- amorphous InGaZnO4 of low density (5.24 g/cm³), Ga atom (neighbours O at 1.91, 1.92, 1.95 and 2.12 Å; H at 1.57 Å; nearest metal Zn at 2.89 Å; 1.57 Å from the defect) at an O vacancy holding one H (charge -1; as H on metal; the missing O was bonded to 2 Ga and 1 Zn; nearest metals Zn at 1.5 Å, Ga at 1.7 Å, Ga at 2.1 Å, In at 3.3 Å and In at 3.8 Å): DFT (r2SCAN) (remark: not checked against measurements; a learned potential made the glass; metals trap two of the electrons, and in HSE06 such forms are almost never as stable as charge +1; without the cell's charged background, about 0.2 eV higher per unit of positive charge; with the core hole its sign may differ) Ga 1s binding energy shift without final-state effects, relative to the Ga average in the defect-free film -0.16 eV, initial-state Ga 1s core-level binding energy shift relative to the same atom in the defect-free structure -0.46 eV
- amorphous Ga₂O₃, Ga atom (neighbours O at 1.82, 1.84, 1.89 and 2.02 Å; nearest metal Ga at 2.77 Å; 2.45 Å from the defect) at an O vacancy (charge +2; the missing O was bonded to 3 Ga; nearest metals Ga at 2.4 Å, Ga at 2.4 Å, Ga at 3.0 Å, Ga at 3.2 Å and Ga at 3.5 Å): DFT (r2SCAN) (remark: not checked against measurements; a learned potential made the glass; includes a lasting rearrangement of the glass; without the cell's charged background, about 0.2 eV higher per unit of positive charge; with the core hole its sign may differ) Ga 1s binding energy shift without final-state effects, relative to the Ga average in the defect-free film 0.80 eV, initial-state Ga 1s core-level binding energy shift relative to the same atom in the defect-free structure 0.78 eV